Simulation summary

| Compound | System | Functional | Remark | Result |
|---|---|---|---|---|
| bare InAs(110) | reaction HfCl4 → HfCl3* + Cl* (dissociative adsorption), 1.57 nm² cell | transition-state theory on rev-vdW-DF2//r2SCAN+rVV10 | r2SCAN+rVV10 missed its lab check on barriers | log₁₀ of the rate of crossing the barrier from the gas, per free site, in s⁻¹, at p = 1 Torr and T = 300 °C 4.3; log₁₀ of the rate of crossing the barrier from the gas, per free site, in s⁻¹, at p = 1 Torr and T = 400 °C 3.8; log10 of the surface reaction rate constant in s⁻¹, starting from the adsorbed state, at 100 °C 5.8; log10 of the surface reaction rate constant in s⁻¹, starting from the adsorbed state, at 200 °C 7.3; log10 of the surface reaction rate constant in s⁻¹, starting from the adsorbed state, at 300 °C 8.2; log10 of the surface reaction rate constant in s⁻¹, starting from the adsorbed state, at 400 °C 8.9 |
| dehydrated a-SiO2 with 1.4 free OH groups per nm² and strained, exposed Si atoms | band of the Si-O stretch of OH bonded to Si (mixed with the motion of the slab's own bonds; one mode per cell) at the reacting site before the step O-H* + SiMe3(NMe2) → O-SiMe3* + HNMe2, A_cell = 1.5 nm² | rev-vdW-DF2 | not checked against measurements; one small patch, and a learned potential made the glass | surface-normal component of the infrared intensity per cell 13 km/mol |